DFT results

At the r²SCAN level, the monoclinic ZrO2 (001) surface [P2_1/c] (5.2 Å film) (remark: doubtful: it includes the strain energy of another functional's geometry) shows a surface energy per unit area of 1.37 J m-2. Experimentally, ZrO2 (monoclinic, P21/c) has a mean surface energy of 1.9 J/m² (surface enthalpy, derived from experimental data).

At the r²SCAN level, the (110) face of zirconium platinum gallium antimonide Zr2Pt2GaSb [I-42d] (4.4 Å film) shows a surface energy per unit area of 1.74 J m-2.

At the MACE-MPA-0 (machine-learned potential) level, the (100) face of magnesium cadmium sulfide MgCdS2 [P-4m2] (6.1 Å film) shows a surface energy per unit area of 0.48 J m-2.

At the GGA-PBEsol level, the (001) face of Ta-W-Mo compound TaW4Mo [P2_1/m] (15.5 Å film) shows a surface energy per unit area of 3.50 J m-2.